Compound  Space group  Theory  Re εr at 633 nm wavelength  Dielectric loss factor ε″ at 633 nm wavelength
C4Hf8N3  C2/m  r2SCAN  0.10  15
CaPdAu6  P4/mmm  r2SCAN  -7.7  10
full-Heusler MgPd2Sb  -  r2SCAN  7.6  12
Ir3La2RuSi4  P-4m2  r2SCAN  1.3  17
Ca2Ge3Pt4Y  P-4m2  r2SCAN  -1.7  9.6
GaRuZr  P-62m  r2SCAN  11  16
NiCu5Au6  Immm  r2SCAN  -12  12
V6IrSb  Pm-3  r2SCAN  -3.0  36
C8Sr  P6/mmm  r2SCAN  -5.5  1.9
La5S2Se5  C2/m  r2SCAN+rVV10  6.6  0.71
AuCa2Pd3Sb4  P-4m2  r2SCAN  -2.7  7.4
Ba3Bi2Sn2  C2/m  r2SCAN+rVV10  4.9  12